Crystal & Space group & System & expt. & Functional & Remark & Result \\
\hline
Zn3PAs & Pmm2 & - & - & DFT-PBEsol & - & calculated density 5.376 g cm⁻³; mean nearest-neighbor separation 2.451 Å; lattice parameter a 3.946 Å; cell parameter along the b axis 4.020 Å; lattice parameter c 5.881 Å; average of the 6 shortest interatomic distances from the As site 2.517 Å \\
NbTaC$_2$ & P$\bar{6}$m2 & - & - & DFT-r2SCAN & - & electronic density of states near the Fermi level (within about 0.2 eV) 0.426 states/eV per atom; avg. Fermi velocity v$_F$ 6.301 10⁵ m/s \\
hexagonal close-packed lutetium & - & - & - & MACE-MPA-0 (machine-learned potential) & without LO-TO splitting & highest Γ-point phonon frequency 71 cm⁻¹ \\
tin disulfide (SnS$_2$) & - & 2D slab, in-plane strain: +1.5%, biaxial & - & DFT-PBEsol & - & min. optical phonon freq. at Γ (imag. as negative) 195.2 cm⁻¹ \\
cadmium zirconate (CdZrO$_3$) & R3c & uniaxial strain ∥ [1$\bar{1}$00]: -1.5% & - & DFT-PBEsol & - & direction-averaged hole mass m$_h$ (harmonic mean) 2.243 m₀; strain energy 1.759 meV atom⁻¹; uniaxial stress (tension positive) -2.842 GPa \\
Ti3Ni5P4 & Pm & - & - & DFT-PBE & - & volume per atom 12.2 Å³ per atom \\
Sn3SiO8 & Pmmm & +2% biaxial strain in the (010) plane, other dimensions held & - & DFT-PBE & doubtful & strain energy 13.75 meV atom⁻¹ \\
Al2AsSb & R3m & -1% biaxial strain in the (11-20) plane & - & DFT-PBE & - & min. optical phonon freq. at Γ (imag. as negative) 57.66 cm⁻¹ \\
PbMg$_3$S$_4$ & Pm$\bar{3}$m & - & - & DFT-PBE & - & formation energy per atom -1.05 eV/atom \\
tantalum nitride (TaN) & P$\bar{6}$2m & (0001) biaxial strain, ε = -3% & - & PET-OMAD-S (machine-learned potential) & - & strain energy 41.51 meV atom⁻¹; mean in-plane normal stress in the tension-positive convention -20.92 GPa \\
niobium phosphide (NbP) & Fm$\bar{3}$m & - & NbP (β-NbP): density = 6.48 g/cm³ & DFT-PBEsol & - & calculated density 6.504 g cm⁻³; mean nearest-neighbor separation 2.510 Å; lattice parameter a 5.020 Å; average of the 6 shortest interatomic distances from the P site 2.510 Å \\
ZnMnCd$_2$Te$_4$ & Cm & uniaxial strain ∥ [100]: +3%, transverse dimensions constant & - & DFT-PBEsol & - & mean nearest-neighbor separation 2.721 Å; shortest center-to-vertex distance in the Mn coordination polyhedron 2.708 Å; distance from Mn to its farthest first-shell neighbor 2.746 Å \\
CuNa$_2$F$_4$ & P2$_1$/c & - & - & r2SCAN+D3(BJ) & - & maximum local spin moment 0.759 Bohr magnetons \\
ZrTiC$_2$ & P6$_3$mc & - & - & DFT-PBE & doubtful: it includes the strain energy of another functional's geometry & formation energy per atom -0.41 eV/atom \\
ZnPdPtCo & Pmm2 & - & - & DFT-r2SCAN & - & magnetic moment 0.62 Bohr magnetons per atom \\
Ga$_3$InTeSe$_3$ & P3m1 & uniaxial strain ∥ [11$\bar{2}$0]: +2% & - & PET-OMat-S+D3(BJ) (machine-learned potential) & without LO-TO splitting & highest Γ-point phonon frequency 284 cm⁻¹ \\